DFT results

DD-r²SCAN run on β-Si₃N₄ in P6₃/m, No. 176, nearest-neighbor V_Si–V_N pair, at the N site with 3 Si neighbors (average distance 1.73 Å), spin moment 3 μB in the +2 charge state and 2 μB in the +1 charge state (remark: the same atoms are lower as another defect; the spin is unsure; a real capture probably passes through an excited state; such barriers missed their lab check, and real ones can be far lower) finished: Marcus capture barrier (hole capture at charge +1) = 0.01 eV
PBEsol run on W in Im-3m, In on W's site at the 1/2⟨111⟩ edge dislocation, Burgers vector 1/2⟨111⟩, line along ⟨112⟩, glide plane (110), one defect per 7.7 Å of line (remark: the same calculation in r2SCAN missed its lab check) finished: binding energy to the dislocation (positive if they attract) = 1.50 eV
PBEsol run on ZrO₂ in the tetragonal P42/nmc phase with 6.25% lanthanum and 6.25% tantalum substitution on the cation sublattice, 0% biaxial strain relative to the polar phase's (001) plane, lowest-energy orientation for this phase, one Zr₂₈La₂Ta₂O₆₄ SQS cell (remark: the same calculation in r2SCAN+rVV10 missed its lab check) finished: mean static permittivity (at fixed strain) = 67.1, static permittivity normal to the film (at fixed strain, with its fourfold axis in the film's plane) = 102.0, lowest principal static permittivity (at fixed strain) = 22.0, middle principal static permittivity (at fixed strain) = 71.8, highest principal static permittivity (at fixed strain) = 107.4
RPBE//rev-vdW-DF2 run on NiSi₂ (331) in Fm3̄m, No. 225, outer planes as cut: Si/Ni/Si/Si at depths of 0.0/0.3/0.6/1.2 Å (remark: not checked against measurements) finished: work function = 4.64 eV [experiment: NiSi2 (Fm-3m): work function 5.03 eV]
HSE06 run on alpha-quartz SiO2 in P3221, Sn on Si's site, charge -1, spin 1/2, about C1 symmetry (remark: a lower, rearranged state exists) finished: net spin on all the O atoms = 0.54 electrons, net spin on all the Si atoms = 0.01 electrons, net spin on all the Sn atoms = 0.44 electrons
RPBE//rev-vdW-DF2 run on elementary step Zn(C₂H₅)(acac)* → Zn(C₂H₅)* + acac* over the Rh(111) slab, acac: acetylacetonate (remark: the reactant is unbound in this method, so this means little) finished: activation barrier from the adsorbed reactant = 0.01 eV
r2SCAN run on zinc-blende SiGe in F-43m, Pd on Si's site, an ordered alloy, net spin 1 μB at charge +1 and 0 μB at charge 0 (remark: the same atoms are lower as another defect; the spin is unsure; from an extrapolated curve; such barriers missed their lab check, and real ones can be far lower) finished: classical capture barrier from the configuration-coordinate curves (hole capture at charge 0) = 0.01 eV
r²SCAN+rVV10 run on SiH₄ on Ru(0001)-(1×1)-H with H in fcc hollow sites, molecular adsorbate, areal density 0.99 nm⁻² (remark: not checked against measurements) finished: adsorption energy (negative if bound) = -0.22 eV
a collision-limit estimate on PBE0-D3(BJ) run on gas-phase reaction ReCl → Re + Cl (remark: not checked against measurements; a ground state's spin is unsure) finished: log10 of an upper bound on the high-pressure rate constant in s⁻¹ (200 °C) = -20.2, log10 of an upper bound on the high-pressure rate constant in s⁻¹ (300 °C) = -14.2, log10 of an upper bound on the high-pressure rate constant in s⁻¹ (400 °C) = -9.9
PBEsol run on the coincidence interface of Mo(110) with TiN(001), matched at 12:10 surface cells, rotated by 26.2°, TiN strained by -1.9% and -4.1% (remark: not checked against measurements; an idealized interface; the partner is strained, as a thick film wouldn't be) finished: work of cleaving inside the Mo, leaving its interfacial layer attached = 5.21 J/m²
RPBE run on 6-atom W cluster on TiN(111) capped by 1 ML O occupying the N sites of the following layer, most stable cluster geometry obtained, surface reaction not included (remark: the same calculation in r2SCAN+rVV10 missed its lab check; rests on an intact structure that is metastable against reacting with the surface; an idealized termination) finished: energy to split into adsorbed clusters of 4 and 2 atoms = 3.80 eV, energy to split into adsorbed clusters of 3 and 3 atoms = 3.88 eV
HSE06 run on Si, nearest-neighbor Naᵢ–Al_Si pair, lowest-energy structure taken separately for each charge finished: relaxation volume (charge 0) = 18.8 Å³, slope of the formation energy with tensile biaxial strain in the (001) plane (charge 0) = -144 meV/%, slope of the formation energy with tensile strain under uniaxial stress along [110] (charge 0, minimum over orientations) = -72 meV/%, slope of the formation energy with tensile strain under uniaxial stress along [110] (charge 0, maximum over orientations) = -63 meV/%